With r2SCAN+U, we obtain for the (110) surface plane of antipovite (Cu5O2(PO4)2) a surface energy of 0.66 J/m².
Calculations on the (201) surface of La3NiPt (P21/m) (no spin) with r2SCAN meta-GGA yield a surface energy of 0.73 J/m².
With r2SCAN meta-GGA, we obtain for the D019 MoIr3 (10-10) surface a surface energy of 3.06 J/m².
Calculations on the (10-11) surface plane of barium technetium oxide Ba3Tc2O8 (R-3m) with r2SCAN meta-GGA (remark: may be polar) yield a surface energy of 0.72 J/m².
With r2SCAN meta-GGA, we obtain for the (011) surface plane of Zr-Mn-Ga compound Zr3Mn2Ga6 (Pmmn) a surface energy of 1.53 J/m².
Calculations on the ordered MgGa0.25Al0.75CrS4 (001) surface (P2/m) with r2SCAN meta-GGA (remark: may be polar) yield a surface energy of 0.87 J/m².
With r2SCAN meta-GGA, we obtain for the (100) surface plane of Hf-Ni-Al compound Hf6Ni7Al16 (Fm-3m) (nonmagnetic calculation) a surface energy of 2.10 J/m².
Calculations on the (01-13) surface of V2C (P-3m1) with r2SCAN+rVV10 yield a surface energy of 3.35 J/m².
With r2SCAN meta-GGA, we obtain for the (110) surface plane of Ba-Pd-Zn compound BaPd2Zn2 (Fddd) a surface energy of 0.76 J/m².
With r2SCAN meta-GGA, we obtain for the CaMgGeO4 (010) surface (Pnma) a surface energy of 1.11 J/m².
Calculations on the CuGe2As3 (010) surface (Cc) with r2SCAN+rVV10 yield a surface energy of 0.87 J/m².
With r2SCAN meta-GGA, we obtain for the (100) surface plane of Hf-Ni-Be compound Hf6Ni8Be15 (Fm-3m) (nonmagnetic calculation) a surface energy of 2.41 J/m².
Calculations on the (10-11) surface plane of scandium iron boride Sc3Fe7B2 (R-3m) with r2SCAN meta-GGA yield a surface energy of 2.28 J/m².
With r2SCAN+rVV10, we obtain for the zincblende AlSb (211) surface (remark: may be polar) a surface energy of 1.02 J/m².
Calculations on the (-111) surface of Au8Sn3 (P-1) with r2SCAN meta-GGA yield a surface energy of 0.45 J/m².
Calculations on the (112) surface plane of K-Ag-Sn compound KAgSn3 (I4mm) with r2SCAN+rVV10 yield a surface energy of 0.53 J/m².
Calculations on the (010) surface plane of titanium germanide Ti5Ge (Cmmm) with r2SCAN meta-GGA yield a surface energy of 1.57 J/m².
With r2SCAN meta-GGA, we obtain for the (104) surface plane of Ca-Y-In compound Ca3YIn4 (P4/mmm) a surface energy of 0.76 J/m².
With r2SCAN meta-GGA, we obtain for the (010) surface plane of gallium tin technetium oxide Ga16Sn7TcO32 (Cm) a surface energy of 0.80 J/m².
With r2SCAN+rVV10, we obtain for the (100) surface plane of potassium palladium arsenide K2PdAs2 (Cmcm) a surface energy of 0.50 J/m².
With r2SCAN+rVV10, we obtain for the (001) surface plane of zirconium titanium arsenide ZrTiAs (Pnma) a surface energy of 2.15 J/m².
Calculations on the (001) surface of BaZr2O5 (Pnma) with r2SCAN meta-GGA yield a surface energy of 0.92 J/m².
With r2SCAN meta-GGA, we obtain for the (031) surface of La2PdCu5 (Cmcm) (remark: perhaps lowered by a distortion) a surface energy of 1.10 J/m².
Calculations on the (111) surface of La8V7MoO32 (P1) with r2SCAN meta-GGA yield a surface energy of 0.54 J/m².